First-principles data

hexagonal molybdenum phosphide in P-6m2, hexagonal, unsupported (11-20) film with a thickness of 1.13 nm, made, thickness: 7 atomic layers, adsorbate: Cl (ordered, top side only), coverage: 5.6 atoms/nm²; RPBE on rescaled r²SCAN geometries (remark: not checked against measurements; the adsorbed atoms are so close that they probably repel and overlap); adsorption energy per Cl atom (against ½ Cl2, negative if bound, without zero-point energy): -2.20 eV